First-principles data

Cr3Ti(PO4)6 (P1, No. 1)
functional: r²SCAN+U
single-crystal elastic constant C44: 46.4 GPa
single-crystal elastic constant C55: 44.2 GPa
single-crystal elastic constant C66: 64.1 GPa
single-crystal elastic constant C14: -3.1 GPa
single-crystal elastic constant C15: 4.2 GPa
single-crystal elastic constant C16: -2.2 GPa

pentaniobium trisilicide (P6_3/mcm, No. 193)
functional: r²SCAN
volume-normalized absorption cross section of a small nanosphere in water (400–700 nm): 12 μm²/μm³
volume-normalized absorption cross section of a small nanosphere in water (700–1350 nm): 4.3 μm²/μm³

Mg(H2SO4)2(HSO4)2 (P2_1/c, No. 14)
functional: r²SCAN+rVV10
average Mg Bader charge: 1.80 e
average H Bader charge: 0.68 e
average S Bader charge: 4.09 e
average O Bader charge: -1.39 e

calcium zirconium tungsten oxide Ca2ZrWO6 (P2_1/c, No. 14)
functional: r²SCAN+U
m*_h,a: 2.0 mₑ
hole effective mass along b: 27 mₑ
hole effective mass perpendicular to the ab plane: 35 mₑ

C16H22Fe3N2O20P4 (P-1, No. 2)
functional: r²SCAN+rVV10
average N Bader charge: -1.35 e
average H Bader charge: 0.35 e
average Fe Bader charge: 1.54 e
average C Bader charge: 0.26 e
average P Bader charge: 3.61 e
average O Bader charge: -1.40 e

SrPdAl intermetallic (Pnma, No. 62)
functional: r²SCAN
volume-normalized absorption cross section of a small nanosphere in water (400–700 nm): 27 μm²/μm³
volume-normalized absorption cross section of a small nanosphere in water (700–1350 nm): 5.8 μm²/μm³

sodium yttrium scandium oxide Na2YScO4 (P2/m, No. 10)
functional: r²SCAN
energy above the convex hull: 30 meV/atom
atomization energy per atom: 5.76 eV per atom
crystallographic density D_x: 3.98 g/cm³

hafnium chromium carbide HfCrC (P-62m, No. 189)
functional: r²SCAN
hafnium electric field gradient (V_zz): 0.98 ×10²¹ V/m²
EFG asymmetry (Hf): 0.21
magnitude of e²qQ/h at the Hf site: 79.9 MHz
highest nuclear quadrupole resonance frequency of hafnium: 17.0 MHz
chromium electric field gradient (V_zz): 1.83 ×10²¹ V/m²
EFG asymmetry (Cr): 0.11

K3WBr2Cl6 (C2/m, No. 12)
functional: r²SCAN+U+rVV10 shifted to the HSE06 gap
refractive index at 589 nm at 3° to the c axis: 1.78
n (λ = 589 nm, E nearly ⊥ bc): 1.86
refractive index n_b at 589 nm: 1.90

Ta6NbRh (Amm2)
functional: r²SCAN
volume-normalized absorption cross section of a small nanosphere in water (400–700 nm): 13 μm²/μm³
volume-normalized absorption cross section of a small nanosphere in water (700–1350 nm): 3.8 μm²/μm³

sodium gallium uranium chloride NaGaUCl6 (P-31c, No. 163)
functional: r²SCAN+U
saturation magnetisation μ_0M_s: 0.086 T

sodium aluminum uranium oxide NaAlUO5 (C2/c, No. 15)
functional: r²SCAN
closest Al–O contact distance: 1.76 angstrom
closest U–O contact distance: 2.05 angstrom
closest Na–O contact distance: 2.32 angstrom

Sr2Pt6SiB (R-3m, No. 166)
functional: r²SCAN
mean Bader basin volume V_Bader of Sr: 16.9 Å3
mean Bader basin volume V_Bader of Pt: 21.6 Å3
mean Bader basin volume V_Bader of Si: 11.3 Å3
mean Bader basin volume V_Bader of B: 6.0 Å3

V4WRu5 (P4/mmm)
functional: r²SCAN
absorptive part ε_2 of the interband dielectric function averaged from 800 to 2500 nm: 49

Au3GaAl (Pmmn)
functional: r²SCAN
formation energy per atom: -0.23 eV per atom

Ti2VB4 (Immm)
functional: r²SCAN
formation energy per atom: -0.90 eV per atom

MnCl6F2 (C2/m, No. 12)
functional: r²SCAN+rVV10
volume per atom: 21.4 Å3/atom

Sr6Cu(CN2)2N3 (P2_1/c, No. 14)
functional: r²SCAN
single-crystal elastic constant C46: -5.5 GPa

MgIn2(BO3)2 (P-1, No. 2)
functional: r²SCAN
m*_DOS (electrons): 0.94 mₑ
effective density of states for electrons at T = 300 K: 2.3e+19 cm⁻³
energy separation to the next conduction band: 2.24 eV
hole mass: 2.3 mₑ
valence-band density-of-states effective mass: 3.9 mₑ
effective DOS N_v (T = 300 K): 1.9e+20 cm⁻³

magnesium tin silicide Mg4SnSi (R-3m, No. 166)
functional: r²SCAN shifted to the HSE06 gap
RI at 589 nm (polarization ⊥ c): 5.33
n (E ∥ c, λ = 589 nm): 5.15

Cs2NpF6 (P-3m1)
functional: r²SCAN
volume per atom: 20.8 Å3/atom

sodium gallium arsenide Na3GaAs2 (Ibam, No. 72)
functional: r²SCAN+rVV10
energy above the convex hull: 3 meV/atom
atomization energy per atom: 2.64 eV per atom
crystallographic density D_x: 3.37 g/cm³

Rb4KTl3Br8 (R-3m)
functional: r²SCAN+rVV10
m*_DOS (electrons): 0.53 mₑ
effective density of states for electrons at T = 300 K: 9.7e+18 cm⁻³
energy separation to the next conduction band: 0.63 eV
hole mass: 4.2 mₑ
valence-band density-of-states effective mass: 12 mₑ
effective DOS N_v (T = 300 K): 1.1e+21 cm⁻³

NbPt8Zn2 intermetallic (C2/m, No. 12)
functional: r²SCAN
ε_1 at 633 nm: 0.64
imaginary part of the dielectric function at 633 nm: 33